DFT results

## cubic In2O3, Zn_In–N_O complex, minimum-energy configuration at every charge state
HSE results
remark: an unsure charge correction; not checked against measurements
relaxation volume (charge +4, Fermi level at the valence band top): 17.0 Å³
relaxation volume (charge +4, Fermi level at the conduction band bottom): 40.8 Å³

## low quartz (SiO2), H_i–v_Si complex, minimum-energy configuration at every charge state
DD-r2SCAN results
remark: depends on the cell's size; not checked against measurements
relaxation volume (charge -1, Fermi level at the valence band top): -39.5 Å³
relaxation volume (charge -1, Fermi level at the conduction band bottom): -60.1 Å³
slope of the formation energy with tensile biaxial strain in the (001) plane (charge -1, Fermi level at the valence band top): 81 meV/%
slope of the formation energy with tensile strain under uniaxial stress along [100] (charge -1, Fermi level at the valence band top, minimum over orientations): -36 meV/%
slope of the formation energy with tensile strain under uniaxial stress along [100] (charge -1, Fermi level at the valence band top, maximum over orientations): 74 meV/%

## monoclinic HfO2 in P21/c, Mg on Hf's site next to S on O's site, in its lowest form at each charge
r²SCAN results
remark: not checked against measurements
relaxation volume (charge -2, Fermi level at the valence band top): 8.0 Å³
relaxation volume (charge -2, Fermi level at the conduction band bottom): 6.3 Å³
slope of the formation energy with tensile biaxial strain in the (001) plane (charge -2, Fermi level at the valence band top): -257 meV/%
slope of the formation energy with tensile strain under uniaxial stress along [100] (charge -2, Fermi level at the valence band top): -104 meV/%

## GaP, O_P–Mg_Ga complex, minimum-energy configuration at every charge state
DD-r2SCAN results
remark: not checked against measurements
relaxation volume (charge -2, Fermi level at the valence band top): -8.6 Å³
relaxation volume (charge -2, Fermi level at the conduction band bottom): -2.9 Å³
slope of the formation energy with tensile biaxial strain in the (001) plane (charge -2, Fermi level at the valence band top, minimum over orientations): 13 meV/%
slope of the formation energy with tensile biaxial strain in the (001) plane (charge -2, Fermi level at the valence band top, maximum over orientations): 142 meV/%
slope of the formation energy with tensile strain under uniaxial stress along [110] (charge -2, Fermi level at the valence band top, minimum over orientations): -45 meV/%
slope of the formation energy with tensile strain under uniaxial stress along [110] (charge -2, Fermi level at the valence band top, maximum over orientations): 89 meV/%

## Pd in No. 225, He_i center, ground-state configuration, He adjacent to 6 Pd
r²SCAN results
remark: run without spin, though r2SCAN would give the crystal moments; rough, from a coarse k-mesh
relaxation volume: 8.6 Å³

## CaF2 in No. 225, O_F–O_F complex, minimum-energy configuration at every charge state
DD-r2SCAN results
remark: not checked against measurements
relaxation volume (charge +2, Fermi level at the valence band top): 15.3 Å³
relaxation volume (charge +2, Fermi level at the conduction band bottom): 38.0 Å³

## cubic Y2O3, Hf_Y–Ge_Y complex, minimum-energy configuration at every charge state
DD-r2SCAN results
remark: not checked against measurements
relaxation volume (charge 0): -4.1 Å³
slope of the formation energy with tensile biaxial strain in the (001) plane (charge 0, minimum over orientations): -27 meV/%
slope of the formation energy with tensile biaxial strain in the (001) plane (charge 0, maximum over orientations): 89 meV/%
slope of the formation energy with tensile strain under uniaxial stress along [110] (charge 0, minimum over orientations): -24 meV/%
slope of the formation energy with tensile strain under uniaxial stress along [110] (charge 0, maximum over orientations): 75 meV/%

## hexagonal La2O3 in No. 164, Sr_La–F_O complex, minimum-energy configuration at every charge state
HSE results
remark: the pair may not be bound; not checked against measurements
relaxation volume (charge -2, Fermi level at the valence band top): 7.6 Å³
relaxation volume (charge -2, Fermi level at the conduction band bottom): 5.9 Å³
slope of the formation energy with tensile biaxial strain in the (001) plane (charge -2, Fermi level at the valence band top): -147 meV/%
slope of the formation energy with tensile strain under uniaxial stress along [100] (charge -2, Fermi level at the valence band top, minimum over orientations): -26 meV/%
slope of the formation energy with tensile strain under uniaxial stress along [100] (charge -2, Fermi level at the valence band top, maximum over orientations): -24 meV/%

## Ti5Si3 in No. 193, v_Ti–O_i complex, V_Ti on Wyckoff 6g
r²SCAN results
relaxation volume (192-site supercell): -2.5 Å³
distance from the defect atom to the nearest Ti atom: 2.06 Å
distance from the O defect atom to the center of the vacant site: 2.45 Å

## hafnon (HfSiO4), Ge_i center, lowest-energy structure on the migration pathway
GGA-PBEsol results
remark: depends on the cell's size; a rival form or path lies close; not checked against measurements
relaxation volume (charge +4, Fermi level at the valence band top): 15.7 Å³
relaxation volume (charge +4, Fermi level at the conduction band bottom): 30.3 Å³

## rutile SnO2 in P42/mnm, Al on Sn's site next to Al on Sn's site, in its lowest form at each charge
DD-r2SCAN results
remark: not checked against measurements
relaxation volume (charge -1, Fermi level at the valence band top): -13.5 Å³
relaxation volume (charge -1, Fermi level at the conduction band bottom): -22.1 Å³

## GaN, Zn_Ga–Cd_Ga complex, minimum-energy configuration at every charge state
r²SCAN results
remark: not checked against measurements
relaxation volume (charge -1, Fermi level at the valence band top): 9.6 Å³
relaxation volume (charge -1, Fermi level at the conduction band bottom): 3.9 Å³
slope of the formation energy with tensile biaxial strain in the (001) plane (charge -1, Fermi level at the valence band top): -116 meV/%
slope of the formation energy with tensile strain under uniaxial stress along [100] (charge -1, Fermi level at the valence band top, minimum over orientations): -67 meV/%
slope of the formation energy with tensile strain under uniaxial stress along [100] (charge -1, Fermi level at the valence band top, maximum over orientations): 4 meV/%

## m-ZrO2, Ta_Zr–Mg_Zr complex, minimum-energy configuration at every charge state
DD-r2SCAN results
remark: not checked against measurements
relaxation volume (charge -1, Fermi level at the valence band top): -2.8 Å³
relaxation volume (charge -1, Fermi level at the conduction band bottom): -3.1 Å³
slope of the formation energy with tensile biaxial strain in the (001) plane (charge -1, Fermi level at the valence band top): 89 meV/%
slope of the formation energy with tensile strain under uniaxial stress along [100] (charge -1, Fermi level at the valence band top): -20 meV/%

## 4H-SiC in P63mc, B on Si's site next to Cl on C's site, in its lowest form at each charge
DD-r2SCAN results
remark: not checked against measurements
relaxation volume (charge +2, Fermi level at the valence band top): 3.5 Å³
relaxation volume (charge +2, Fermi level at the conduction band bottom): 4.5 Å³
slope of the formation energy with tensile biaxial strain in the (001) plane (charge +2, Fermi level at the valence band top): -189 meV/%
slope of the formation energy with tensile strain under uniaxial stress along [100] (charge +2, Fermi level at the valence band top, minimum over orientations): -96 meV/%
slope of the formation energy with tensile strain under uniaxial stress along [100] (charge +2, Fermi level at the valence band top, maximum over orientations): -34 meV/%

## cuprite (Cu2O), Ni_i center, lowest-energy structure on the migration pathway
r²SCAN results
remark: a rival form or path lies close; not checked against measurements
relaxation volume (charge 0): 2.3 Å³

## Ni2Al3 in P-3m1, interstitial He, most stable site, He next to 8 Al and 6 Ni
r²SCAN results
remark: rough, from a coarse k-mesh
relaxation volume: 3.8 Å³

## rhombohedral LaAlO3 in R-3c, F on O's site next to a vacancy of Al, in its lowest form at each charge
r²SCAN results
remark: rough, as the host's stress is far from linear; not checked against measurements
relaxation volume (charge -2, Fermi level at the valence band top): 6.6 Å³
relaxation volume (charge -2, Fermi level at the conduction band bottom): 8.5 Å³
slope of the formation energy with tensile biaxial strain in the (001) plane (charge -2, Fermi level at the valence band top): -129 meV/%
slope of the formation energy with tensile strain under uniaxial stress along [100] (charge -2, Fermi level at the valence band top, minimum over orientations): -42 meV/%
slope of the formation energy with tensile strain under uniaxial stress along [100] (charge -2, Fermi level at the valence band top, maximum over orientations): -19 meV/%

## W2C in No. 162, N_i center, alternative low-energy site, N kicks out a host C atom and occupies its site, coordinated by 6 W and 1 C, 0.23 Å from the nearest ideal C position, with host C displaced off-lattice
r²SCAN results
remark: rough, from a coarse k-mesh
relaxation volume: 4.5 Å³

## Pd2Si in P-62m, Cl trapped at a vacancy of Pd, the lowest of the inequivalent Pd sites, Cl next to 6 Pd and 5 Si, host Si displaced off the lattice sites
r²SCAN results
remark: rough, from a coarse k-mesh
relaxation volume: 13.6 Å³

## Ge, F_i–Sb_Ge complex, minimum-energy configuration at every charge state
DD-r2SCAN results
relaxation volume (charge 0): 17.1 Å³
slope of the formation energy with tensile biaxial strain in the (001) plane (charge 0): -103 meV/%
slope of the formation energy with tensile strain under uniaxial stress along [110] (charge 0): -50 meV/%

## rutile GeO2 in P42/mnm, Ir on Ge's site, in its lowest form at each charge
r²SCAN results
remark: not checked against measurements
relaxation volume (charge -1, Fermi level at the valence band top): 7.0 Å³
relaxation volume (charge -1, Fermi level at the conduction band bottom): -1.3 Å³
slope of the formation energy with tensile biaxial strain in the (001) plane (charge -1, Fermi level at the valence band top): -84 meV/%
slope of the formation energy with tensile strain under uniaxial stress along [100] (charge -1, Fermi level at the valence band top): -22 meV/%

## AlV2C in No. 194, chlorine trapped by the vanadium vacancy, 3-fold V-coordinated Cl, one Al atom transferred from the Al to the V sublattice
r²SCAN results
remark: rough, from a coarse k-mesh
relaxation volume: 7.3 Å³

## ZrHfO4 in No. 7, v_O–Y_Zr complex, ordered alloy, ground-state structure in each charge state
DD-r2SCAN results
remark: not checked against measurements
relaxation volume (charge +2, Fermi level at the valence band top): 5.3 Å³
relaxation volume (charge +2, Fermi level at the conduction band bottom): 9.6 Å³

## sinoite (Si2N2O), H_i–N_O complex, minimum-energy configuration at every charge state
r²SCAN results
remark: not checked against measurements
relaxation volume (charge 0): 0.8 Å³
slope of the formation energy with tensile biaxial strain in the (001) plane (charge 0): -34 meV/%
slope of the formation energy with tensile strain under uniaxial stress along [100] (charge 0): -38 meV/%

## Pt, v_Pt–Re_Pt complex, lowest-energy structure on the migration pathway
GGA-PBEsol results
remark: this method missed its lab check
relaxation volume: -7.6 Å³

## beta-Ga2O3 in C2/m, C on O's site next to Zr on Ga's site, in its lowest form at each charge
HSE results
remark: not checked against measurements
relaxation volume (charge -1, Fermi level at the valence band top): 17.7 Å³
relaxation volume (charge -1, Fermi level at the conduction band bottom): 10.3 Å³
slope of the formation energy with tensile biaxial strain in the (001) plane (charge -1, Fermi level at the valence band top): -299 meV/%
slope of the formation energy with tensile strain under uniaxial stress along [100] (charge -1, Fermi level at the valence band top): -75 meV/%

## MoP in No. 187, V_Mo–N complex, N adjacent to 3 P and 1 Mo
r²SCAN results
remark: rough, from a coarse k-mesh
relaxation volume: -2.0 Å³

## c-BN, C_N–C_B complex, minimum-energy configuration at every charge state
DD-r2SCAN results
remark: not checked against measurements
relaxation volume (charge 0): 0.2 Å³
slope of the formation energy with tensile biaxial strain in the (001) plane (charge 0): -9 meV/%
slope of the formation energy with tensile strain under uniaxial stress along [110] (charge 0, minimum over orientations): -5 meV/%
slope of the formation energy with tensile strain under uniaxial stress along [110] (charge 0, maximum over orientations): -3 meV/%

## Ti in No. 194, Cl_i center, ground-state configuration, Cl adjacent to 6 Ti
r²SCAN results
remark: rough, from a coarse k-mesh
relaxation volume: 19.1 Å³

## fluorite-type CoSi2 in Fm-3m, Y on Co's site
r²SCAN results
remark: not checked against measurements
relaxation volume: 22.7 Å³
slope of the formation energy with tensile biaxial strain in the (001) plane (minimum over orientations): -257 meV/%
slope of the formation energy with tensile biaxial strain in the (001) plane (maximum over orientations): -156 meV/%
slope of the formation energy with tensile strain under uniaxial stress along [100] (minimum over orientations): -112 meV/%
slope of the formation energy with tensile strain under uniaxial stress along [100] (maximum over orientations): -49 meV/%

## IrSi in No. 62, fluorine hopping between interstitial positions, kick-out configuration with F in place of Si at the energy minimum, taken at the highest saddle for 3D migration, with 2 Si and 3 Ir around F
r²SCAN results
remark: rough, from a coarse k-mesh
relaxation volume: 12.4 Å³

## GaAs, Br_i center, lowest-energy structure on the migration pathway
GGA-PBEsol results
remark: the same calculation in r2SCAN missed its lab check
relaxation volume (charge +1, Fermi level at the valence band top): 29.8 Å³
relaxation volume (charge +1, Fermi level at the conduction band bottom): 46.9 Å³